Formula & System & Theory & Remark & Surface coverage that minimizes the energy per molecule (out of 3.94, 4.51 and 5.26) [molecules/nm²] \\
\hline
bare Cu(100) & ordered monolayer of the thiol C12H26S (R-SH → RS* + ½ H2, R = dodecyl) & optB88-vdW on rev-vdW-DF2 geometries & this kind of calculation missed its lab check; without the metal adatoms that real thiolates bind & 3.94 \\